Simulation summary

- an adlayer of C6H6 on Mo(110), 1.12 nm² cell: rev-vdW-DF2 Φ(θ = 0.9 nm⁻²) 4.17 eV, mean net charge per adsorbate from Bader analysis, coverage 0.9 per nm² -0.90 e, Φ(θ = 1.8 nm⁻²) 3.76 eV, mean net charge per adsorbate from Bader analysis, coverage 1.8 per nm² -1.00 e, Φ(θ = 2.7 nm⁻²) 3.42 eV, mean net charge per adsorbate from Bader analysis, coverage 2.7 per nm² -1.18 e
- TiSi2 (Fddd), free-standing 1.24 nm thick (010) film, with a the shortest axis and c the longest, 18 atomic layers, both faces Si-terminated and cut 0.72 Å above the next Ti layer: PBEsol on rescaled r2SCAN geometries (remark: this method missed its lab check on elements' work functions) Φ 4.52 eV
- cubic CoSi2 (cobalt disilicide) (Fm-3m, no. 225), freestanding [100]-oriented nanowire, 0.6 nm in diameter,, 12-atom Co4Si8 repeat unit: r2SCAN (remark: this method missed its lab check on elements' work functions; partly reconstructed from the ideal cut; magnetic here, unlike the bulk, perhaps spuriously; counted from a Fermi level inside its gap) Φ 4.37 eV
- bare W(110) surface, full inhibitor layer of 3-hexyne (bound by hexyne → C6H9* + ½ H2), 1.48 nm² supercell, coverage of 3.4 molecules/nm²: r2SCAN+rVV10 electron work function 3.53 eV